Computed values

MACE-MPA-0 (machine-learned potential) gives CaCuRuGe2 [I-4m2] a mean atomic volume of 17.9 Å3/atom.
r2SCAN meta-GGA gives ordered Ga<sub>0.75</sub>Al<sub>0.25</sub>P<sub>0.5</sub>Sb<sub>0.5</sub> [R3m, rhombohedral] a mean atomic volume of 24.6 Å3/atom.
r2SCAN meta-GGA gives the titanium silicide Ti<sub>3</sub>Si [I4/mmm, tetragonal] a mean atomic volume of 15.6 Å3/atom.
optB86b-vdW predicts that intermetallic SrMg<sub>2</sub>In<sub>2</sub> [I4/mmm, tetragonal] has a mean atomic volume of 28.2 Å3/atom.
PBEsol+D3(BJ) gives Mg2In2O5 [R3m] a mean atomic volume of 13.0 Å3/atom.
PET-OMat-S+D3(BJ) (machine-learned potential) predicts that Zr2PbGeS6Se2 [Cm] (at 4.5 GPa) has a mean atomic volume of 20.3 Å3/atom.
r2SCAN meta-GGA predicts that the potassium indium chloride KInCl<sub>3</sub> [R3, rhombohedral] ((0001) in-plane biaxial strain of -1%) has a mean atomic volume of 31.6 Å3/atom.
DFT (PBEsol) predicts that the scandium aluminum arsenide ScAl<sub>4</sub>As<sub>5</sub> [I-4, tetragonal] has a mean atomic volume of 23.8 Å3/atom.